DFT results

Calculations on intermetallic Ti2Ag5Au [Cmmm, orthorhombic] with PBEsol+DMFT yield a largest lasting moment of a d shell in the paramagnet of 0.901 μB, a largest instantaneous moment of a d shell of 1.855 μB and a mass enhancement of the quasiparticles of 1.724.
With r²SCAN, we obtain for the cesium iodide CsI2 [C2/m, monoclinic] (+2.25% shear strain between [010] and [100]) (remark: without LO-TO splitting) a top optical phonon of 155 cm-1.
With LDA, we obtain for HfVS2Te2 [P-3m1] a density of states within about 0.2 eV of the Fermi level of 0.694 states/eV per atom, a spin polarisation near the Fermi level of 64.19 % and a largest spin moment on one atom of 1.305 μB.
With PET-OMat-S (machine-learned potential), we obtain for Al3PO7 [R3m, rhombohedral] a volume of 10 Å³/atom.
With HSE06+D3(BJ), we obtain for Nb2S [P4/nmm] (+1% uniaxial strain along [110]) a calculated band gap of 0.0 eV.
Calculations on CdZn4Se4Te [R3m, rhombohedral] (at 1 GPa) with r2SCANh+SOC yield a volume of 25 Å³/atom.
Calculations on CaAuHg3 [I4mm] with r2SCAN+D3(BJ)-ATM yield a volume of 24 Å³/atom.
With GGA-PBEsol, we obtain for the barium platinum tin silicide BaPtSnSi2 [I4mm, tetragonal] a bulk modulus of 90 GPa.
With PET-OMat-S (machine-learned potential), we obtain for intermetallic SrLaAuGa [F-43m, cubic] a lowest optical phonon at the zone centre (negative if imaginary) of 55.37 cm⁻¹.
With r2SCAN+SOC, we obtain for Ga2PBi [I-42d, tetragonal] (remark: doubtful: it includes the strain energy of another functional's geometry) an energy of formation of -0.2 eV/atom.
With optB88-vdW, we obtain for PtS2 (platinum(IV) sulfide) [P63mc, hexagonal] a calculated smallest direct gap of 1.056 eV.
With GGA-PBEsol, we obtain for LuRuIn5 [P4/mmm] a calculated band gap of 0.0 eV.
Calculations on the potassium sodium strontium bromide KNaSr2Br6 [R3, rhombohedral] with r2SCAN+D3(BJ) (remark: doubtful: it includes the strain energy of another functional's geometry) yield an energy of formation of -2.4 eV/atom.
Calculations on Li2TaNbO4 [P-3m1] (2 + 2 superlattice) with WC yield a hole mass (harmonic mean over directions) of 0.800 m_e.
Calculations on intermetallic Ta3Ag2 [Fmmm, orthorhombic] with SOGGA yield a density of states within about 0.4 eV of the Fermi level of 0.581 states/eV per atom.
Calculations on the manganese gallium silicide Mn2GaSi [Cmmm, orthorhombic] with vdW-DF-cx yield a density of states within about 0.4 eV of the Fermi level of 0.693 states/eV per atom, a spin polarisation near the Fermi level of -47.50 % and a largest spin moment on one atom of 1.938 μB.